Computed values

Within r2SCAN+rVV10, W(NtBu)2(NMe2)2 adsorbed on α-cristobalite SiO2(101) with 4.9 F per nm² (coverage 0.61 per nm², intact) is found to have a shortest nonbonded distance from adsorbate W to surface F of 3.78 Å.